Calculated properties

Na3HoSi2O7 in P6_3/m
functional: DFT-r2SCAN
distance to the next valence band: 0.00 eV

C16H12N2NiO8S4 in P-1
functional: r2SCAN+rVV10
distance to the next valence band: 0.05 eV

Ca2IClF2 in P4mm
functional: r2SCAN+rVV10
distance to the next valence band: 1.03 eV

Rb3Tm2ScTe6 in C2/m
functional: r2SCAN+rVV10
distance to the next valence band: 0.00 eV